Calculations on MgYIr2Ga2 in P-3m1 (+1% equibiaxial strain in (0001)) with r²SCAN yield a mean atomic volume of 17.8 Å³ per atom.